DFT results

Crystal, Symmetry, Functional, Shear modulus (Hill average) [GPa], Young's modulus (Hill average) [GPa], Highest zone-centre vibration of the computed cell [cm⁻¹], Energy of mixing from CrMoN2 and TiMoN2 in the P-3m1 structure [meV/atom], Poisson's ratio (Hill average), Longitudinal speed of sound in a polycrystal [km/s]
trigonal Ti2CrMo3N6, No. 162, MACE-MPA-0 (machine-learned potential), 172.9, 449.1, 594.1, -12.79, 0.299, 9.005